Crystal, Symmetry, System, Method, Remark, Surface energy [J/m²]
(100) orthorhombic ordered Zr₀.₂₅Ti₀.₇₅O₂ surface, Cmmm, 9.9 Å film, PBE, -, 0.74
W6C5, C2/m, "(010) surface, 4.6 Å film", PBE, doubtful: it includes the strain energy of another functional's geometry, 2.82